DFT results

MACE-MPA-0 (machine-learned potential) gives Ca2YAu2AgIn3 in Amm2 a volume per atom of 24.2 A^3/atom.
HSE06 predicts that In$_4$GaBP$_6$ in Cm has a volume per atom of 22.0 A^3/atom.
rVV10 gives SnZrS$_2$Se$_2$ in Pmn2$_1$ a volume per atom of 25.4 A^3/atom.
r2SCAN gives ScGe in Pnma a volume per atom of 19.0 A^3/atom.